rVV10 predicts that As2OS2 (space group P4/nmm) has a lowest q = 0 optical phonon frequency ν_opt (minus sign if imaginary) of -243.5 1/cm.
AM05 gives PbSiP2 (space group I-42d) (remark: doubtful: it includes the strain energy of another functional's geometry) a ΔE_f of -0.02 eV/atom.
r2SCAN predicts that Fe6GaTl (space group P4/mmm, #123) ((001) plane strained biaxially by -0.75%) has an electronic DOS in a window of about ±0.2 eV centered on the Fermi energy of 0.534 states/eV per atom, a near-E_F spin polarization of -34.91 %, a highest spin magnetic moment among all atomic sites of 2.711 Bohr magnetons, an orbital contribution to the magnetic moment of the most magnetic element of 0.060 Bohr magnetons, a strain energy of 0.626 meV/atom and a mean in-plane stress (negative in compression) of -1.102 GPa.
r²SCAN+rVV10 predicts that C14H4Te12 (space group P-1, #2) has a calculated smallest direct gap of 0.560 eV.